Computed values

RPBE on r2SCAN geometries predicts that B interstitial in a-Ta2N (largest interstitial voids as initial sites, relaxed, arithmetic mean over sites) (remark: the same calculation in r2SCAN missed its lab check; a learned potential made the glass; some hops end in hardly any well; the glass settled further at some sites; single hops understate the barrier to diffusion) has a minimum migration energy for one hop of 1.14 eV and a formation energy of the saddle-point configuration of the lowest-barrier hop, with μ_B = E(bulk B) of 0.70 eV.
HSE06 (partly with r2SCAN force constants) + T-matrix and Boltzmann transport predicts that F at the N position in GaN (gallium nitride) (defects of charge +2 at 1×10²⁰ cm⁻³, 300 K, single-mode relaxation time approximation, no scattering by free electrons or holes) (remark: the same calculation in r2SCAN missed its lab check on dopants that give free carriers; the defect's scattering is probably a little low) has a phonon frequency at 50% cumulative lattice thermal conductivity of 1.9 THz and a mean free path below which phonons carry 50% of the heat of 1200 nm.
GGA-PBEsol predicts that W on Ni's site in MnP-type NiSi (Pnma) (remark: not checked against measurements) has a change in defect formation energy at -1.5% volumetric strain under hydrostatic deformation of 163 meV, a change in defect formation energy at +1.5% volumetric strain under hydrostatic deformation of -155 meV, a change in defect formation energy at -2% biaxial strain in the (001) plane of 98 meV, a change in defect formation energy at +2% biaxial strain in the (001) plane of -157 meV, a strain-induced shift in formation energy, uniaxial stress along [100], ε = -1% of 72 meV and a strain-induced shift in formation energy, uniaxial stress along [100], ε = +1% of -73 meV.
GGA-PBEsol predicts that diffusion of the Si vacancy along the (011) twin boundary in C54 TiSi2 (a < b < c) (remark: not checked against measurements) has an energy change on moving the defect from bulk TiSi2 to the boundary (negative if energetically favourable) of -0.41 eV.
HSE06 hybrid DFT predicts that a vacancy of Ga next to a vacancy of O in InGaZnO4 (P2/m) (with its cations ordered, on the O site with 2 Ga + 2 Zn neighbours at a mean 2.03 Å, net spin 1 μB at charge +2 and 2 μB at charge +1, in a metastable form at charge +1) (remark: one charge is never the lowest (negative U); one charge would lose its carrier to a band; from an extrapolated curve; such values missed their lab check) has a relaxation energy in charge state +1, from the equilibrium geometry of charge state +2 of 1.13 eV and a Huang–Rhys factor in charge state +1, starting from the geometry of charge state +2 of 49.
HSE06 hybrid DFT predicts that Cr at the In position in bixbyite indium oxide (In site in a shell of 6 O, mean radius 2.19 Å, charge states +2 and +1 with net moments of 1 μB and 2 μB respectively) has a mass-weighted lattice relaxation ΔQ between the +2 and +1 charge states of 2.76 amu^½ Å and a largest atomic displacement between the +2 and +1 charge states of 0.24 Å.
r2SCAN+rVV10 predicts that the band of the antisymmetric Si-C stretch of CH3 bonded to Ru and Si (one mode per cell) at the reacting site before the step Cl* + SiMe3* → SiMe3Cl (earlier: SiMe3Cl dissociates at its bond to Cl) on bare Ru(0001) surface (cell covering 1.0 square nanometres) (remark: such values missed their lab check in r2SCAN+rVV10) has a harmonic vibrational frequency of 626 cm-1 and a harmonic wavenumber ν̃ of the deuterated analogue (D instead of H) of 585 cm-1.
r2SCAN + Boltzmann transport with a constant mean free path gives AgMo6S8 (#148) (r²SCAN geometry) (remark: this method missed its lab check; the bands' parts of the mean Hall coefficient nearly cancel, so unequal scattering could change even its sign) an apparent charge-carrier density from the modulus of the mean Hall constant at 295 K of 21.7 ×10²² cm⁻³ and a μ_Hall/ℓ (T = 295 K, MFP ℓ in nm) of 0.0846 cm²/Vs.
r2SCAN meta-GGA predicts that an oxygen divacancy in baddeleyite-type hafnium oxide (charge-state-specific ground-state geometry) (remark: the pair may not be bound; not checked against measurements) has a charge-state transition level (2+/1+) referenced to the VBM of 2.82 eV, a pressure coefficient of ε(+2/+1) − E_V of -12 meV/GPa and a rate of change with pressure of E_C − E_T for the (+2/+1) level of 18 meV/GPa.
ωB97M-V/SMD//B3LYP-D4 predicts that In–N bond cleavage in [In(OH)3–NH2]⁻ (a cluster model of InN in alkaline solution) by aqueous HF2⁻ (extra explicit waters: 3, etchant: 1 M, path: new group binds to the metal first) (remark: this method missed its lab check; continuum solvation is poor at so high a charge; includes the metal's uptake of water; the metal may hold too few waters) has an electronic energy change from the isolated reactants to the product complex of -141.7 kJ/mol.
r2SCAN meta-GGA gives a suspended (100)-oriented film, 0.8 nm in thickness, of CuAl2 (copper dialuminide) (#140) (8 atomic layers, Al termination on both faces, as-cut d_12 = 1.09 Å to the subsurface Al layer, ordered F overlayer on the top face, coverage 3.5 atoms nm⁻²) a DOS(E_F) normalised by the number of atoms in the conductor of 0.316 states/(eV atom).
r2SCAN meta-GGA gives an O vacancy with added H near the interface of amorphous Al2O3 on bixbyite In2O3(001) (2.4 Å into the bixbyite In2O3 from interface 1) (remark: one site in one model; the passivant doesn't stay bonded at the defect; its depth differs with its charge; this method missed its lab check) an O–H separation at charge state +3 of 0.997 Å, an ω_e of the O-H stretch, charge state +3 of 3137 cm-1, an anharmonic O-H stretch wavenumber, charge state +3 of 2770 cm-1, a harmonic O-D stretching-mode wavenumber in the +3 charge state of 2284 cm-1 and an anharmonic O-D stretch wavenumber at charge state +3 of 2094 cm-1.